| compound | space group | theory | result |
|---|---|---|---|
| C10H12AgN3O6 | P-1, triclinic | HSE06 | theoretical band-gap energy 3.72 eV |
| AuPdZn4 | C2/m, monoclinic | r²SCAN | C46 1.9 GPa |
| ClF6U2 | C2/m, monoclinic | r²SCAN+U | volume magnetization μ0M 0.40 T |
| La2SnTe | R-3m | r²SCAN+rVV10 | incompressibility 51 GPa |